We ran LDA on MgZnO2 (space group P-6m2) ((10-10) in-plane biaxial strain of +2%) and found that its volume is 11.0 Å³/atom.
We ran HISS on CaSc2ZrO6 (space group R3) and found that its calculated smallest direct gap is 7.104 eV.